r²SCAN+rVV10 gives the reaction [C2H3O2]* + HfCl4 → Cl* + [C2H3O2]HfCl3* at a full inhibitor layer of acetic acid (bound by AcOH → C2H3O2* + ½ H2; 6.7 per nm²) on clean Cu(111) surface (1.48 nm² surface unit cell) (remark: not checked against measurements) an ETS − E(separated reactants) of -0.56 eV, a reaction barrier from the adsorbed state of 0.49 eV and an energy change of reaction from isolated reactants to adsorbed products of -1.38 eV.

rev-vdW-DF2 predicts that the band of the bend of OH bonded to Ge (one mode per cell) at the reacting site after the step H2O(g) → OH* + H* (at the two atoms of one dimer (bare Ge and bare Ge)) on otherwise H-covered Si(001)-2×1 (2.4 nm² cell) (remark: not checked against measurements; the product may have lower forms) has an integrated IR absorption intensity per cell, polarised along the surface normal of 30 km/mol.

r²SCAN+rVV10 predicts that the etch step *IrO + *O → IrO2(g) (the Ir is an adatom, and takes O from the terrace) on Ir(111) with 8.8 O per nm² on its terrace (1.02 nm² cell) (remark: not checked against measurements; a higher saddle may lie on the way; a structure isn't fully relaxed; the open-shell product is less sure) has an overall barrier including desorption (largest rise from any state to a later one) of 3.56 eV.

PW6B95-D3(BJ)//ωB97X-D3(BJ) predicts that the reaction HfCl4(g) + SiH3N(CH3)2(g) → Hf(N(CH3)2)Cl3(g) + SiH3Cl(g) (ligand exchange) (remark: not checked against measurements; the saddle lies below the separated products) has an activation enthalpy at 298 K relative to the separated reactants on the singlet surface of 19.6 kJ mol⁻¹.

r²SCAN+rVV10 gives a surface Hf atom (bonded to 6 O, and to O and C of the adsorbate; 1.6 Å below the adsorbate-free surface's top heavy atom) beside intact adsorbed CO2 on hydroxylated monoclinic HfO2 (-111) facet with 2.3 terminal OH and 2.3 μ-OH groups per nm² (0.76 nm⁻² coverage) (remark: at best metastable, as a reacted form is lower) a smallest bond length d(Hf–O) of 1.99 Å, a longest Hf–O bond of 2.26 Å, a distance from surface Hf to the bonded O atom of the adsorbate of 2.28 Å and a distance from surface Hf to the bonded C atom of the adsorbate of 2.66 Å.

PBEsol ΔSCF on r²SCAN+rVV10 geometries predicts that a surface Zr atom (bonded to 6 O, and to O of the adsorbate; 1.4 Å below the adsorbate-free surface's top heavy atom; one of 2 alike) beside reacted hexafluoroacetylacetone (enol) (split into C5HF6O2 (on Zr) and H (on O)) on bare monoclinic ZrO2(-111) (coverage 0.75 per nm²) (remark: its lab check passed, but had no case like this; its calibration, in a metal, may not carry over; other products may be lower; less sure for a transition metal in a compound) has a binding energy Eb of the zirconium 3d5/2 level with respect to the vacuum level of the surface without adsorbates (calibrated to one measured line) of 186.52 eV.

r2SCAN meta-GGA gives an O vacancy holding one H in amorphous In-Ga-Zn oxide (In:Ga:Zn = 5:1:6) (charge +1, with H bonded to Zn at 1.64 Å, In at 1.93 Å, and 2.60 Å from the nearest O) (remark: a learned potential made the glass; this method's wavenumbers just missed their lab check) a frequency of the highest harmonic H mode of 1617 cm⁻¹ and a Bader charge on H of -0.46 e.

ωB97M-V/C-PCM//B3LYP-D4 predicts that acid hydrolysis of the Si–N bond of Si(OH)2-NH in the Si(OH)2NH(SiH2NH)3 ring (silicon nitride cluster model) with H3O⁺ in aqueous solution (3 added explicit waters, c(etchant) = 1 mol/L, along the associative path) (remark: this method missed its lab check; the change with temperature is unreliable; ωB97M-V's Si-N barriers are far below those from measured etch rates) has a log10 of the per-bond transition state theory rate in s⁻¹ at 80 °C in 1 M etchant of 5.3 and a log10 of the per-bond transition state theory rate in s⁻¹ at 160 °C in 1 M etchant of 4.7.

DFT-LDA gives tetragonal (P42/nmc) HfO2 co-doped with Gd on 6.25% and Sc on 6.25% of the cation sites, with compensating vacancies on 3.12% of the O sites (zero external stress, random alloy modelled by one Hf28Gd2Sc2O62 SQS) (remark: the same calculation in r2SCAN+rVV10 missed its lab check; the tetragonal cell is distorted, and is tetragonal only on average) a mean static dielectric constant at fixed strain of 25.2, a lowest eigenvalue of the clamped static dielectric tensor of 22.4, an intermediate principal static dielectric constant at constant strain of 25.2 and a largest principal static dielectric constant at fixed strain of 28.0.

HSE06 on r²SCAN geometries gives a Zn atom (bonded to 3 O; to 4 O without the defect; 1.48 Å from the defect) at an O vacancy (charge 0; the missing O was bonded to 3 In and 1 Zn; nearest metals Zn at 1.5 Å, In at 2.0 Å, In at 2.4 Å, In at 2.7 Å and In at 3.4 Å) in a-In–Ga–Zn–O with cation ratio In:Ga:Zn = 3:1:2 (remark: such values missed their lab check; a learned potential made the glass; includes a lasting rearrangement of the glass; the sign means little, as η is near 1) a C_Q(⁶⁷Zn) of -4.5 MHz.

PBE0-D3(BJ)//ωB97X-D3(BJ) gives the gas-phase dissociative ionization e⁻ + RhCp(CO)(NCMe) → RhCp(CO)⁺ + MeCN + 2 e⁻ (NCMe: acetonitrile) (remark: not checked against measurements) a thermochemical threshold at 0 K of 8.17 eV.

r²SCAN on HSE06 geometries gives a vacancy on the zinc sublattice complexed with a tin atom occupying an indium lattice site (VZn–SnIn) in InGaZnO4 (P2/m) (Ga and Zn ordered in rows, charge 0, spin 1/2, on the In site with 6 O at a mean 2.19 Å, about C1 symmetry, nucleus: Zn with 4 O at 1.97 to 1.99 Å, 1.99 Å from the atom with the most spin) (remark: this charge is never the stable one; the isotropic part lacks core polarization) an isotropic hyperfine coupling constant of ⁶⁷Zn of -16.4 MHz and a Zn-67 anisotropic HFCC A_dip (A∥ = A_iso + 2A_dip) of -1.64 MHz.

RPBE//rev-vdW-DF2 predicts that C2 dissociation (C2* → 2 C*) on the Si termination of TaSi2(10-12) (remark: the saddle has no imaginary mode on a rigid slab) has an activation energy (Ea) relative to the adsorbed reactant state of 1.32 eV.

r²SCAN+rVV10 gives Zr(NMe2)4 adsorbed on bare rutile SnO2(110) (coverage 0.78 per nm², intact) (remark: the gap nearly closes, so it's sensitive to the cell and method) a net QTAIM charge of the adsorbate of 0.99 e, a vacuum level shift ΔE_vac due to adsorption of -2.68 eV and an absolute value of the Hirshfeld magnetic moment on the adsorbate of 0.97 Bohr magnetons.

RPBE//PBE0-D3(BJ) predicts that the gas-phase reaction Al(CH3CH(CH2)CH3)2(acac) → Al(CH3CH(CH2)CH3)(CH3CHCH2)(acac) + CH3 (acac: acetylacetonate) (remark: not checked against measurements) has a ΔrH(298 K) of 294.0 kJ mol⁻¹.

r²SCAN+rVV10 gives a free-standing (100) film of 6 cation layers cut from β (C2/m) Ga2O3 (indexed on a 12.2 × 3.0 × 5.8 Å cell, 2×1 cell, with 1 × (O replaced by 2 F) on each face per 35 Å² cell) (remark: not checked against measurements; the k-mesh can miss a band edge) an electron affinity from the bulk CBM, averaged over both surfaces of 6.62 eV.

optB88-vdW//rev-vdW-DF2 gives the reaction Ni(dmap)2(g) + Si2H6(g) → NiSi2(s) + 2 CH3N(CH3)CH2C(CH3)O(g) + 4 H2(g) (dmap: 1-dimethylamino-2-propoxide) (remark: this method missed its lab check, putting depositions too far uphill) a ZPE-uncorrected reaction energy (electronic energies only) of -0.12 eV, a reaction free energy at 200 °C with each gas at 1 bar of -3.35 eV, a reaction free energy at 300 °C with each gas at 1 bar of -3.93 eV and a reaction free energy at 400 °C with each gas at 1 bar of -4.52 eV.

RPBE//r²SCAN+rVV10 gives the reaction Hf(C2H5)3* + F* → Hf vacancy + HfF(C2H5)3(g) at a top Hf atom (originally bonded to 6 F) on HfF4(100) (1.52 nm² cell) (remark: not checked against measurements) an etch product desorption energy of -1.00 eV.

r²SCAN-D4/SMD//B3LYP-D4 predicts that Zn–O bond scission in Zn(OH)(H2O)2–OZn(OH)(H2O)2 by the H2PO4⁻ ion in water (cluster model of In-, Ga-, Zn- or Sn-based oxides like IGZO or ITO) (3 added explicit waters, c(etchant) = 1 mol/L, via initial addition of the new group to the metal) (remark: this method missed its lab check; the metal has fewer neighbors than in many solids, so may react far more easily than its film; the metal may hold too few waters; ωB97M-V's barriers on metals are below measured ones; forms with a further bridge, which can be much lower, were left out) has a Gibbs energy of activation at 25 °C taken as the largest increase from the reactants or any preceding minimum of 27.1 kJ mol⁻¹ and a log10 of the per-bond transition state theory rate in s⁻¹ at 25 °C in 1 M etchant of 8.0.

HSE06-D3(BJ)//r²SCAN+rVV10 predicts that the reaction N-H* + MoO2Cl2 → N-MoO2Cl* + HCl (first ligand exchange) on NH2/H-terminated GaN(10-10), with one NH2 per surface Ga and one H per surface N (surface cell area 0.99 nm²) (remark: not checked against measurements) has an E_ads of the unreacted molecule (negative = bound) of -1.91 eV, a reaction energy from separated reactants to separated products of -0.39 eV, an overall reaction energy at the best site found, separated reactants to separated products of -0.76 eV, an E_rxn with the gaseous product still adsorbed, relative to the separated reactants of -1.99 eV and a desorption energy of the gaseous product of 1.59 eV.

RPBE at r²SCAN's lattice predicts that P on Si's site next to interstitial H in 4H-SiC (P63mc) (4H polytype, charge 0, Cs symmetry, local vibrational mode: the highest of 5) has a harmonic frequency ω of 1509 cm⁻¹.

r2SCAN meta-GGA predicts that an O atom (bonded to 4 In; 3.59 Å from the defect) at an O vacancy (charge +2; the missing O was bonded to 3 In; nearest metals In at 2.3 Å, In at 2.3 Å, In at 2.5 Å, In at 3.1 Å and In at 3.2 Å) in a-In–Ga–Zn–O with cation ratio In:Ga:Zn = 10:1:1 (remark: not checked against measurements; a learned potential made the glass; without the cell's charged background, about 0.2 eV higher per unit of positive charge; with the core hole its sign may differ) has an initial-state contribution to the O 1s binding energy shift from the average over O atoms in the defect-free film of 0.07 eV and an initial-state O 1s core-level binding energy shift relative to the same atom in the defect-free structure of 0.05 eV.

r²SCAN+rVV10 predicts that a T-phase (P42/nmc) Hf0.5Zr0.5O2 (100) film with 8 layers of metal ions and vacuum on both sides (Miller indices referred to a 3.6 × 3.6 × 5.2 Å cell, alternating Hf and Zr planes, 1 H2O adsorbed per 37 Å² cell on each surface) (remark: not checked against measurements; it may have no barrier to the lower form; only metastable) has a size of the in-plane polar shift between the cation and anion sublattices in the middle of the film of 0.022 Å and a magnitude of the relative cation–anion displacement along the surface normal in the middle of the slab of 0.001 Å.

DD-r²SCAN gives Cu on La's site in hexagonal La2O3 (P-3m1) (in its lowest form at each charge) (remark: the supercell may bias an open shell's anisotropy; not checked against measurements) a linear strain dependence of the formation energy under in-plane biaxial tension on (001), defect charge -1, Fermi level pinned at the valence band edge of -51 meV/%, a strain derivative of the defect formation energy for uniaxial stress along [100] (tensile strain positive), charge state -1, EF at the VBM, minimum over defect orientations of -48 meV/% and a max ∂E_form/∂ε for [100] uniaxial stress, tension positive, maximum taken over orientations, charge state q = -1, εF = VBM of 9 meV/%.